formula, symmetry, case, method, remark, result
Sn4Ni4Ca3, I-43m, "Ca_Sn (q = 0) center, 33-atom cell, from the pure elements", BEEF-vdW, doubtful: it includes the strain energy of another functional's geometry, formation enthalpy 1.39 eV
frankdicksonite (BaF2), -, "(110) facet, 10.9 Å film", HISS+SOC, -, EA 0.47 eV
Cu2HfS3, P21/m, "(010) surface, 3.6 Å film", HSE06, -, surface energy per unit area 0.30 J/m2
ordered Cd0.5Zn0.5S, Cm, "Hg_Cd center (site 1 of 2), 1 in 8", r2SCAN, -, substitutional energy 1.20 eV